Calculated properties

With HSE06 on r²SCAN geometries, we obtain for an O atom (bonded to 1 Ga and 2 Zn at 1.78 to 1.93 Å) in amorphous InGaZnO₄ quenched at 270 K/ps (quenched, defect-free, sample ID 1) (remark: such values missed their lab check; a learned potential made the glass) a ¹⁷O quadrupolar coupling constant C_Q of 5.49 MHz.